Computed values

cubic Y2O3, carbon interstitial, in the growth that favours it most, with chemical potentials relative to the elements of 0 eV for C by r²SCAN with HSE06 band edges (remark: a lower state may be missing; not checked against measurements) → formation energy (charge +2, Fermi level at VBM) -1.31 eV, formation energy (charge +1, Fermi level at VBM) 1.69 eV, formation energy (charge 0, Fermi level at VBM) 5.10 eV, formation energy (charge -1, Fermi level at VBM) 8.70 eV, formation energy (charge -2, Fermi level at VBM) 13.37 eV
rutile TiO2 (P42/mnm), tin replacing titanium, in the growth that favours it most, with chemical potentials relative to the elements of 0 eV for Sn and -4.35 eV for Ti by r²SCAN with HSE06 band edges (remark: not checked against measurements) → formation energy (charge 0, Fermi level at VBM) 0.32 eV, energy of defect formation with the Fermi level at the gap centre 0.32 eV
InGaZnO4 (amorphous, low density, 4.75 g/cm³), O atom (neighbours Ga at 1.82 Å (which has 4 O), Zn at 1.92 Å (4 O), In at 2.14 Å (6 O); 3.97 Å from the defect) at interstitial H (charge -1; as H on metal; nearest metals Zn at 1.7 Å, In at 1.8 Å, Zn at 2.9 Å, In at 3.2 Å and Ga at 3.3 Å) by DFT-r2SCAN (remark: such values missed their lab check; a learned potential made the glass; usually not the lowest form at this charge) → ¹⁷O QCC (C_Q) 5.21 MHz, EFG tensor asymmetry 0.26
hydroxylated α-Al2O3(0001) termination with 15.3 μ-OH/nm², C atom (bonded to 3 H and Ga; one of 3 alike) of intact adsorbed GaMe3, coverage 0.73 per nm² by PBEsol ΔSCF on r²SCAN+rVV10 geometries (remark: not checked against measurements) → ΔE_B(C 1s) relative to gas-phase TMGa (C bound to 3 H and Ga) -1.58 eV